Computed values

O-site F in amorphous Ga-Zn mixed oxide ([Ga]:[Zn] = 1:2), mean over sites by DD-PBE0 (remark: a learned potential made the glass; not checked against measurements; some of its traps are shallow in r2SCAN, and may ionise in a larger cell) → transition level below conduction band (+1/-1) 0.11 eV
Ru(acac)2(CO)2 adsorbed on Ru(10-15) precovered with 5.9 Si per nm², 1.69 nm² cell, acac: acetylacetonate by optB88-vdW//rev-vdW-DF2 (remark: the same calculation in rev-vdW-DF2 missed its lab check on clean surfaces) → adsorption energy (negative if bound) -1.96 eV
an O vacancy near the interface of Hf0.5Zr0.5O2/SiO2 on Si(001), 2.7 Å into the amorphous SiO2 from interface 2, the first interface of SiO2 with Hf0.5Zr0.5O2, at a site bonded to 2 Si, Fermi level at the VBM of Si, against O2 molecules by HISS (remark: one site in one model; not checked against measurements) → formation energy (charge 0) 5.75 eV
rhombohedral MoS2, Ce_Mo defect, in the growth that favours it most, with chemical potentials relative to the elements of -6.04 eV for Ce and -2.77 eV for Mo by r2SCAN+rVV10 with HSE06 band edges (remark: a lower state may be missing; the defect may not keep this charge in a larger cell; not checked against measurements) → formation energy with Fermi level at valence band top (charge +1) 4.99 eV
bulk AlN (P63mc) in which boron occupies 2.78% of the aluminum positions (impurity density 1.3×10²¹ cm⁻³), periodic array of neutral dopants, at the undoped r2SCAN lattice by r2SCAN (remark: not checked against measurements) → mean linear lattice strain if the cell were freed -0.432 %, lattice strain along c if the cell were freed -0.443 %, lattice strain perpendicular to c if the cell were freed -0.426 %, linear lattice strain per dopant density -3.23 Å³, calculated change in the band gap from the dopants' lattice strain alone 0.118 eV
elementary step HCOOH* → HCO* + OH* over Rh(211) at a (Cp) precoverage of 1.7 per nm², 1.78 nm² cell by rev-vdW-DF2 (remark: the search may have missed a lower arrangement of the layer) → C-O distance in the transition state (breaking bond) 1.98 Å, magnitude of the transition state's imaginary frequency (rigid slab) 285 cm-1, net Bader charge on the adsorbate in the transition state -0.65 e, zero-point correction to the forward barrier -0.06 eV
α-cristobalite SiO2(101) surface with 4.9 single silanol groups per nm², band of the torsion of OH bonded to Si (one mode per cell) at the reacting site after the step O-H* + Hf(MeCp)2Me(OMe) → O-Hf(MeCp)Me(OMe)* + MeCpH, 1.6 nm² cell by r2SCAN+rVV10 (remark: not checked against measurements; the product may have lower forms) → infrared intensity (per cell, field normal to the surface) 1.8 km/mol
the reaction Ni(CH3CH(CH2)NC(CH3)NCH(CH3)CH3)(iPr-amd)* → Ni(iPr-amd)* + CH3CH(CH2)NC(CH3)NCH(CH3)CH3* on Ni/Si-terminated NiSi(010) (axes b < a < c), iPr-amd: N,N'-diisopropylacetamidinate by RPBE//rev-vdW-DF2 (remark: the surface itself rearranges; may include a sideways shift of the top layer, which this method favours; no saddle, as the path falls straight to the products) → energy of the proposed path's top above the adsorbed reactant 0.12 eV